Compound, Symmetry, System, Theory, Remark, Result
hexagonal ZrHfSbAs, "P6₃mc, #186", "Nb(Zr), substitution level 1/8", r2SCAN meta-GGA, -, DOS near EF (about ±0.4 eV) 0.296 states/eV per atom
hexagonal Ru₂Ba₃NaO₉, "P6₃/mmc, #194", -, vdW-DF2, "not the ground state; doubtful: the run may have ended in a false, metastable or unconverged electronic or spin state", maximum site-projected spin moment 0.003 Bohr magnetons
orthorhombic Ga₄Pd₃PtBa₂, "C222, #21", "Si(Ga) (site 2 of 3), substitution level 1/12", HSE06 hybrid DFT, -, DOS near EF (about ±0.4 eV) 0.427 states/eV per atom
beta-Lu₂Si₂O₇, -, "Hf(Lu), substitution level 1/6", MS0, doubtful: it includes the strain energy of another functional's geometry, substitution energy E_sub 2.77 eV
hexagonal Zn₂Sc, "P6₃/mmc, #194", "In(Zn) (6-fold site), substitution level 1/24", optB88-vdW, doubtful: it includes the strain energy of another functional's geometry, substitution energy E_sub 0.23 eV
monoclinic Ag₂Mn₂AsS₆, "C2/m, #12", "(110) slab, film thickness 15.2 Å", DFT-LDA, not the ground state; doubtful: it includes the strain energy of another functional's geometry, E_surf 0.50 J/m²
orthorhombic ZnCd₃Se₂Te₂, "Pmm2, #25", "In(Cd) (site 1 of 3), substitution level 1/12", HSE06 hybrid DFT, -, substitution energy E_sub 1.15 eV
tetragonal CuZr₂Hf, "P4/mmm, #123", "(110) slab, film thickness 4.4 Å", r²SCAN+D3(BJ)-ATM+SOC, doubtful: it includes the strain energy of another functional's geometry, E_surf 1.82 J/m²